cubic PbTe (lead telluride) in No. 225, decohesion between adjacent (111) planes, cleavage between adjacent Te and Pb planes spaced 1.89 Å apart
functional: r2SCAN
number of broken bonds per unit area: 16.2 per nm²
elastic stiffness C′_33 (x′_3 along the plane normal): 63 GPa

cubic Ru in No. 225, decohesion between adjacent (311) planes, cut across the 1.14 Å interlayer gap
functional: r2SCAN
number of broken bonds per unit area: 58.9 per nm²
elastic stiffness C′_33 (x′_3 along the plane normal): 582 GPa